| Crystal | System | Method | Ground-state spin multiplicity |
|---|---|---|---|
| gaseous CoFCl(tmeda)⁺ | cation of: chlorofluoro(tetramethylethylenediamine)cobalt | ωB97M-V//ωB97X-D3(BJ) | 5 |
| gaseous Co(EtCp)F | name: (ethylcyclopentadienyl)fluorocobalt | ωB97M-V//ωB97X-D3(BJ) | 4 |
| gaseous Mo(CH3)Br3 | - | ωB97M-V//ωB97X-D3(BJ) | 3 |
| gaseous MoCl2I2 | - | ωB97M-V//ωB97X-D3(BJ) | 3 |